DFT results

According to HSE06 on r2SCAN geometries, an In atom (neighbours O at 2.11, 2.12, 2.13, 2.16, 2.33 and 2.39 Å; nearest metal Zn at 3.03 Å; 4.4 Å from the defect) at an O vacancy (charge +1; the missing O was bonded to 2 In, 1 Ga and 1 Zn; nearest metals Ga at 1.8 Å, In at 2.0 Å, Zn at 2.4 Å, In at 2.7 Å and In at 3.6 Å) in amorphous oxide with a metal composition of In:Ga:Zn = 5:1:6 (remark: a learned potential made the glass; this form is never the stable one in HSE06) has a s-orbital spin population in the atom's PAW sphere of 0.004 electrons, a p-electron spin moment of the atom within its PAW sphere of 0.004 electrons and an on-site d spin population (PAW sphere) of 0.001 electrons.

At the r²SCAN level, an O atom (neighbours Ga at 1.82 Å (which has 3 O), Ga at 1.83 Å (4 O), In at 2.17 Å (6 O); 2.75 Å from the defect) at an O vacancy (charge +1; the missing O was bonded to 1 Ga and 3 Zn; nearest metals Ga at 1.6 Å, Zn at 2.0 Å, Zn at 2.7 Å, Zn at 2.8 Å and Ga at 3.6 Å) in InGaZnO4 with an amorphous structure (remark: a learned potential made the glass; this form is never the stable one in HSE06) shows a s-orbital spin population in the atom's PAW sphere of 0.003 electrons and a p-electron spin moment of the atom within its PAW sphere of 0.055 electrons.

According to HSE06 on r2SCAN geometries, a Zn atom (neighbours O at 1.91, 1.93, 1.94 and 2.03 Å; H at 1.76 Å; nearest metal Zn at 2.98 Å; 1.76 Å from the defect) at interstitial H (charge 0; as H on metal; nearest metals Zn at 1.8 Å, Zn at 1.8 Å, Zn at 2.1 Å, Zn at 2.4 Å and Ga at 3.0 Å) in amorphous oxide with a metal composition of In:Ga:Zn = 1:3:6 (remark: a learned potential made the glass; the structure isn't a minimum in HSE06; this form is never the stable one in HSE06) has a s-orbital spin population in the atom's PAW sphere of -0.011 electrons, a p-electron spin moment of the atom within its PAW sphere of -0.011 electrons and an on-site d spin population (PAW sphere) of 0.087 electrons.

According to LAK on r2SCAN geometries, an In atom (neighbours O at 2.12, 2.13, 2.15, 2.16 and 2.28 Å; nearest metal In at 3.08 Å; 2.23 Å from the defect) at an O vacancy (charge +1; the missing O was bonded to 2 In and 1 Ga; nearest metals In at 1.9 Å, Ga at 2.2 Å, In at 2.2 Å, Zn at 3.8 Å and In at 3.9 Å) in amorphous oxide with a metal composition of In:Ga:Zn = 2:1:1 (remark: a learned potential made the glass; this form is never the stable one in HSE06) has a s-orbital spin population in the atom's PAW sphere of 0.002 electrons, a p-electron spin moment of the atom within its PAW sphere of 0.008 electrons and an on-site d spin population (PAW sphere) of 0.008 electrons.

At the LAK on r2SCAN geometries level, a Ga atom (neighbours O at 1.84, 1.89, 1.95, 1.97 and 2.20 Å; nearest metal Ga at 2.74 Å; 4.44 Å from the defect) at an O vacancy (charge +1; the missing O was bonded to 3 Ga; nearest metals Ga at 1.7 Å, Ga at 1.9 Å, Ga at 2.1 Å, Ga at 3.0 Å and Ga at 3.5 Å) in Ga2O3 with an amorphous structure (remark: a learned potential made the glass; this form is never the stable one in HSE06) shows a s-orbital spin population in the atom's PAW sphere of 0.004 electrons, a p-electron spin moment of the atom within its PAW sphere of 0.004 electrons and an on-site d spin population (PAW sphere) of 0.001 electrons.

At the HSE06 on r2SCAN geometries level, an O atom (neighbours Ga at 1.86 Å (which has 3 O), Ga at 1.92 Å (4 O), In at 2.19 Å (5 O); H at 2.24 Å; 1.88 Å from the defect) at an O vacancy holding one H (charge 0; as H on metal; the missing O was bonded to 3 Ga; nearest metals Ga at 1.9 Å, Ga at 1.9 Å, Ga at 2.5 Å, Ga at 3.3 Å and Ga at 3.3 Å) in amorphous oxide with a metal composition of In:Ga:Zn = 1:3:2 (remark: a learned potential made the glass; this form is never the stable one in HSE06) shows a s-orbital spin population in the atom's PAW sphere of 0.009 electrons and a p-electron spin moment of the atom within its PAW sphere of 0.054 electrons.

At the LAK on r2SCAN geometries level, an O atom (neighbours Ga at 1.81 Å (which has 3 O), Zn at 1.98 Å (4 O), In at 2.12 Å (5 O); 2.99 Å from the defect) at an O vacancy (charge +1; the missing O was bonded to 1 In, 2 Ga and 1 Zn; nearest metals Ga at 1.8 Å, In at 1.9 Å, Ga at 2.1 Å, Zn at 2.5 Å and Zn at 3.5 Å) in amorphous oxide with a metal composition of In:Ga:Zn = 1:2:1 (remark: a learned potential made the glass; this form is never the stable one in HSE06) shows a s-orbital spin population in the atom's PAW sphere of 0.004 electrons and a p-electron spin moment of the atom within its PAW sphere of 0.069 electrons.

At the r²SCAN level, a Ga atom (neighbours O at 1.88, 1.89, 1.95, 1.99 and 2.00 Å; nearest metal Ga at 3.11 Å; 5.58 Å from the defect) at an O vacancy holding one H (charge 0; as H on metal; the missing O was bonded to 2 Ga and 1 Zn; nearest metals Zn at 1.9 Å, Ga at 1.9 Å, Ga at 2.3 Å, Zn at 3.3 Å and Ga at 3.3 Å) in amorphous Ga-Zn oxide (Ga:Zn = 1:1) (remark: a learned potential made the glass; this form is never the stable one in HSE06) shows a s-orbital spin population in the atom's PAW sphere of -0.001 electrons, a p-electron spin moment of the atom within its PAW sphere of -0.002 electrons and an on-site d spin population (PAW sphere) of 0.000 electrons.

At the LAK on r2SCAN geometries level, a Ga atom (neighbours O at 1.88, 1.88 and 1.92 Å; H at 1.66 Å; nearest metal In at 2.96 Å; 1.66 Å from the defect) at an O vacancy holding one H (charge 0; as H on metal; the missing O was bonded to 2 In, 1 Ga and 1 Zn; nearest metals Ga at 1.9 Å, In at 2.4 Å, Zn at 2.5 Å, In at 2.6 Å and In at 3.6 Å) in amorphous In-Ga-Zn oxide (In:Ga:Zn = 3:2:1) (remark: a learned potential made the glass; it may ionize in a larger cell; this form is never the stable one in HSE06) shows a s-orbital spin population in the atom's PAW sphere of -0.006 electrons, a p-electron spin moment of the atom within its PAW sphere of 0.010 electrons and an on-site d spin population (PAW sphere) of 0.015 electrons.

At the HSE06 on r2SCAN geometries level, a Zn atom (neighbours O at 1.97, 1.98 and 1.98 Å; nearest metal Zn at 2.79 Å; 1.88 Å from the defect) at an O vacancy (charge +1; the missing O was bonded to 4 Zn; nearest metals Zn at 1.9 Å, Zn at 1.9 Å, Zn at 2.0 Å, Zn at 2.1 Å and Zn at 3.5 Å) in amorphous InZnO_x (In/Zn = 1/5) (remark: a learned potential made the glass; it may ionize in a larger cell; this form is never the stable one in HSE06) shows a s-orbital spin population in the atom's PAW sphere of 0.043 electrons, a p-electron spin moment of the atom within its PAW sphere of 0.037 electrons and an on-site d spin population (PAW sphere) of 0.005 electrons.